Simulation summary

formula; space group; method; formation energy [eV/atom]
In₂Ge₃N₄; P3̄m1; DFT-r2SCAN; 0.4
HfNi₄As₄; Imm2; r²SCAN+rVV10; -0.5
Au₂Sn₂O₃; Pm; r²SCAN+rVV10; -1.2
Ba3Sc2P4; Pnna; DFT-r2SCAN; -1.4
Ni₂SiTe₄; Pm; r²SCAN+rVV10; -0.2
Pb2PoS; R-3m; r²SCAN+rVV10; -0.4
ZnScO; P4/mmm; DFT-r2SCAN; -1.9
Ti₂S; P6̄2m; DFT-r2SCAN; -1.1
Ti(CO₃)₂; P6₃/mmc; r²SCAN+rVV10; -1.8
Cu₅Se₃; P3̄m1; r²SCAN+rVV10; -0.1
CuZnCoFeS₄; P2; r²SCAN+rVV10; -0.6
LaMn₂SnBi₂; P4/nmm; r²SCAN+rVV10; -0.4